With PBEsol, we obtain for CoNiSi2 (space group Pmm2) (1 + 1 superlattice) a mean Co–neighbor distance (10 nearest neighbors) of 2.468 Å.
Calculations on CoPdSi2 (space group Pmn21) (2 + 2 superlattice) with r2SCAN yield a mean Co–neighbor distance (10 nearest neighbors) of 2.510 Å.